Q: What does PBEsol give for K2SeS (P63mc) (remark: without LO-TO splitting)?
A: The top zone-centre optical mode is 356 cm-1.

Q: What does PBEsol give for cubic Ba₂ZrTiO₆ (#225) (uniaxial [111] strain of -1.5%) (remark: without LO-TO splitting)?
A: The top zone-centre optical mode is 787 cm-1.